1. rhombohedral RaSrBr₄ [No. 166]: PBEsol calculated width of the largest electronic gap close to EF 4.079 eV, calculated energy separation between the highest filled and lowest empty states 4.079 eV
2. triclinic ordered CuIn₀.₇₅Al₀.₂₅Se₂ [No. 1], Sn-on-In substitution (site 3 of 3), 1 out of 6: MACE-MPA-0 (machine-learned potential) energy of substitution 0.8 eV
3. tetragonal ordered EuRhAl₄Si₀.₅Ge₁.₅ [No. 107]: MACE-MPA-0 (machine-learned potential) bulk modulus K 77 GPa
4. PtSSe [C2/m], sheet, 4 layers: r2SCAN+D3(BJ) VBM depth below vacuum 5.5 eV
5. tetragonal Cu₂AlBS₄ [No. 82], (100) surface, thickness t = 7.6 Å: HSE06 CBM depth below vacuum 4.1 eV
6. monoclinic Ba₃Zn₂NiO₆ [No. 5]: HSE06 magnetization M 0.2 μB/atom
7. PtSi2 [Pnnm], (001) surface, 12.5 Å film: TM calculated band gap Eg 0.0 eV
8. cubic TaMnFeSn [No. 216]: PBEsol lowest optical-branch frequency at the BZ center (negative for an imaginary mode) 160.4 cm⁻¹